Simulation summary

rhombohedral Ti₉Ta₁₁Sn₂Ge₆C₁₆ (R3̄m, #166) was studied in PBEsol, where its magnetic moment per atom equals 0.00 μB per atom.

The (101) surface of SrCaBiTaO6 (P21) was studied in r2SCAN, where its γ_surf equals 0.70 J/m2.

The (110) surface plane of monoclinic In₄SbAsP₂ (Pc, #7) was studied in r²SCAN+rVV10, where its γ_surf equals 0.64 J/m2.

orthorhombic Ru₇RhB₁₆ (Imm2, #44) was studied in r2SCAN, where its calculated energy band gap equals 0.00 eV.

orthorhombic NiOsIr (Imm2, #44) was studied in r2SCAN, where its mean atomic volume equals 12.9 A^3/atom.

LaRhAl2 (Cmcm) was studied in r2SCAN, where its volumetric mass density equals 5.94 g/cm^3, its energy relative to competing phases equals -11 meV atom⁻¹, its cohesive energy per atom equals 4.98 eV atom⁻¹ and its N(EF) equals 0.52 per eV per atom.

Within r²SCAN+rVV10, CsGa(SO4)2 (P-3) is found to have a bulk elastic modulus of 37 GPa.

Within r2SCAN, Ti7N8 (R-3m) is found to have a calculated energy band gap of 0.00 eV.

Within r2SCAN, cubic Ta₃Co₂Si (Fd3̄m, #227) is found to have a modulus of rigidity of 71 GPa and an E of 193 GPa.

In the lab, Al2O3 (R-3c) shows a band gap of 8.8 eV (α, 300 K). Within HSE06, alpha-Al₂O₃ is found to have a calculated energy band gap of 8.14 eV.

The (0001) surface of Hf3C2P2 (P-3m1) was studied in r2SCAN, where its γ_surf equals 0.90 J/m2.

Within r2SCAN, Li13CuZr7N14 (P3) is found to have a modulus of rigidity of 123 GPa and an E of 288 GPa.

Within r2SCAN, Ni2SnTe3 (P21) is found to have a ΔHf of -0.18 eV atom⁻¹.

monoclinic GdBi₂₃Se₃₀S₆ (Cm, #8) was studied in r²SCAN+rVV10 (remark: the magnetic order is undecided), where its maximum atomic magnetic moment μ_max equals 6.98 μ_B, its saturation magnetic polarisation Js equals 0.05 T and its E(lowest non-FM order) − E(FM) equals 0.0 meV per magnetic atom.

Within r2SCAN, orthorhombic LaWB₄ (Pbam, #55) is found to have a volumetric mass density of 8.74 g/cm^3 and a cohesive energy per atom of 6.60 eV atom⁻¹.

orthorhombic Cs₂NaGaAs₂ (Ibam, #72) was studied in HSE06+D3, where its calculated energy band gap equals 1.96 eV.